Within r2SCAN, KGa(SeO3)2 [Pnma] is found to have an E above hull of 0.0 meV/atom, a crystal binding energy relative to isolated atoms of 3.99 eV per atom and a crystal density of 4.10 g/cm³.
Within r2SCAN + spin-orbit coupling, Bi2ClF5 [Immm] is found to have a spin splitting ΔEVB of 0.00 meV, a valence-band spin-splitting coefficient α of 0.00 eV Å, a conduction-band spin splitting of 0.00 meV and a linear spin-splitting coefficient of the conduction band of 0.00 eV Å.
C22H24Cl2Cu2F2N4O12 [P-1] was studied in r2SCAN+rVV10 shifted to the HSE06 gap, where its n (λ = 589 nm, E at 36° to b) equals 1.55, its n (λ = 589 nm, E at 23° to a) equals 1.99 and its refractive index at 47° from [001] at a wavelength of 589 nm equals 2.01.
Within r2SCAN, PbY2IrO8 [Cmmm] is found to have a site-projected magnetic moment of Ir of 0.43 Bohr magnetons.
K4O(NO2)2 [Ccce] was studied in r2SCAN, where its theoretical Eg (direct) equals 0.21 eV.
Ag2CuMnF8 [I-4m2] was studied in r2SCAN+U, where its site-projected magnetic moment of Cu equals 0.10 Bohr magnetons and its site-projected magnetic moment of Mn equals 3.25 Bohr magnetons.
Mg12In3Ga [P4/mmm] was studied in r2SCAN, where its bulk modulus K equals 45 GPa.
Within r2SCAN+U, Ni(VO)2(PO4)2 [P21/c] is found to have a largest spin magnetic moment in an atom-centered sphere of 1.70 Bohr magnetons and an energy difference E_non-AM − EAM between the most stable non-altermagnetic and altermagnetic orders of -2.9 meV per magnetic atom.
Within r2SCAN, C5H9NO6P2S [P-1] is found to have a r2SCAN gap without SOC of 3.98 eV.
MgNi6In5 [Immm] was studied in r2SCAN, where its principal component of the electric field gradient at the magnesium site equals -0.05 ×10²¹ V/m², its Mg-site field-gradient asymmetry parameter equals 0.25, its modulus of the magnesium nuclear quadrupole coupling e²Qq/h equals 0.244 MHz and its highest Mg NQR frequency equals 0.072 MHz.
Within r2SCAN, SrPb(OH)2Br2 [Cm] is found to have a mean Sr Bader volume of 18.2 Å3, a mean Pb Bader volume of 24.2 Å3, a mean O Bader volume of 16.3 Å3, a mean H Bader volume of 3.0 Å3 and a mean Br Bader volume of 37.7 Å3.
Within r2SCAN+rVV10, AuGaTe4 [C2/m] is found to have a mean Au Bader volume of 23.0 Å3, a mean Ga Bader volume of 15.6 Å3 and a mean Te Bader volume of 30.4 Å3.
Within r2SCAN, Tl3MnSb2S6 [P-1] is found to have a density of states effective mass for electrons of 1.9 mₑ, an effective DOS Nc (T = 300 K) of 6.7e+19 cm⁻³, a CB1–CB2 separation within the CBM spin channel of 0.98 eV, a hole effective mass of 0.83 mₑ, an effective hole mass for density of states calculations of 1.6 mₑ and an effective density of states at the valence band edge at room temperature of 5e+19 cm⁻³.
CH3EuO7S [P41] was studied in r2SCAN+rVV10, where its fully spin-polarised energy range at the top of the valence band equals 0.15 eV and its CBM offset between the two spin channels equals 3.92 eV.
Ba2Ag2ZnO2Se2 [I4/mmm] was studied in r2SCAN, where its modulus of rigidity (G) equals 34.5 GPa, its E equals 88.7 GPa, its Poisson's ratio ν equals 0.28, its crystal density equals 6.84 g/cm³, its B equals 65.5 GPa and its A^U equals 0.62.
Within r2SCAN+rVV10, LaYTe3 [Pnma] is found to have a Te 5p PDOS per atom integrated over occupied states of 4.5 and an occupied Te 5p band centre relative to the VBM of -2.32 eV.
Within r2SCAN, Sc2Pd2Ga [Immm] is found to have a ρ × λ (worst axis) of 42.7 ×10⁻¹⁶ Ω m².
Rb4Ag2SbAs [Amm2] was studied in r2SCAN+rVV10 shifted to the HSE06 gap, where its index of refraction for a-polarized light (589 nm) equals 3.32, its refractive index along the b axis at 589 nm equals 2.70 and its real part of the refractive index for E ∥ c at 589 nm equals 3.38.
Ra2MnMoO6 [Fm-3m] was studied in r2SCAN+U, where its volume equals 14.4 Å^3/atom.
FePd7 [Fm-3m] was studied in r2SCAN, where its volume equals 14.7 Å^3/atom.
Within r2SCAN, Sc6NiCu [I4/mmm] is found to have a N(EF) of 0.79 per eV per atom.
Fe2TcI8 [C2/m] was studied in r2SCAN+U+rVV10, where its principal component of the electric field gradient at the iron site equals 16.1 ×10²¹ V/m², its Fe-site field-gradient asymmetry parameter equals 0.65, its principal component of the electric field gradient at the technetium site equals 0.82 ×10²¹ V/m², its Tc-site field-gradient asymmetry parameter equals 0.08, its modulus of the technetium nuclear quadrupole coupling e²Qq/h equals 2.56 MHz and its highest Tc NQR frequency equals 0.427 MHz.
In3GaSb4 [P-43m] was studied in r2SCAN+rVV10, where its In 5s PDOS per atom integrated over occupied states equals 1.1, its occupied In 5s band centre relative to the VBM equals -5.98 eV, its In 5p PDOS per atom integrated over occupied states equals 1.9, its Ga 4s PDOS per atom integrated over occupied states equals 1.2, its occupied Ga 4s band centre relative to the VBM equals -6.91 eV and its Ga 4p PDOS per atom integrated over occupied states equals 2.0.
CaY3Au2 [Pmc21] was studied in r2SCAN, where its reflectance at 450 nm equals 42 %, its reflectance at 550 nm equals 47 %, its reflectance at 633 nm equals 52 % and its reflectance at 650 nm equals 53 %.
Within r2SCAN+rVV10, CsLiSnS2 [C2/m] is found to have a theoretical band gap Eg of 1.70 eV.
Within r2SCAN+rVV10, K2EuMgSb2 [Pmc21] is found to have a principal component of the electric field gradient at the europium site of 5.34 ×10²¹ V/m², a Eu-site field-gradient asymmetry parameter of 0.12, a modulus of the europium nuclear quadrupole coupling e²Qq/h of 116 MHz, a highest Eu NQR frequency of 34.9 MHz, a principal component of the electric field gradient at the magnesium site of -0.72 ×10²¹ V/m² and a Mg-site field-gradient asymmetry parameter of 0.82.
Within r2SCAN, BaPdPu2S4 [Cmcm] is found to have a magnetization M of 1.25 μB per atom.
Within r2SCAN+rVV10, Na2CaSnTe4 [P2/m] is found to have a theoretical band gap Eg of 0.00 eV.
Ag(O2)F2 [C2/m] was studied in r2SCAN+rVV10 shifted to the HSE06 gap, where its refractive index in the long-wavelength limit equals 1.72, its optical dielectric constant equals 2.95, its real part of the complex refractive index at 589 nm equals 1.83, its long-wavelength Δn equals 0.454, its birefringence at 589 nm equals 0.653 and its E_onset (direct absorption, α = 1/μm) equals 2.58 eV.
Within r2SCAN, CaLaMg2Sn2 [P-3m1] is found to have a reflectance at 450 nm of 50 %, a reflectance at 550 nm of 48 %, a reflectance at 633 nm of 48 % and a reflectance at 650 nm of 48 %.
Within r2SCAN, Sr2RhAg [Amm2] is found to have a Sr 4d partial density of states at the Fermi level per eV per Sr atom of 0.20, a Rh 4d partial density of states at the Fermi level per eV per Rh atom of 0.32 and an Ag 4d partial density of states at the Fermi level per eV per Ag atom of 0.028.
Within r2SCAN, Zr5MoN6 [C2/m] is found to have a Zr 4d PDOS per atom integrated over occupied states of 2.4, a mean energy of the filled zirconium 4d states measured from the Fermi level of -4.71 eV, a Mo 4d PDOS per atom integrated over occupied states of 4.8, a mean energy of the filled molybdenum 4d states measured from the Fermi level of -3.24 eV, a N 2p PDOS per atom integrated over occupied states of 4.1 and a mean energy of the filled nitrogen 2p states measured from the Fermi level of -5.57 eV.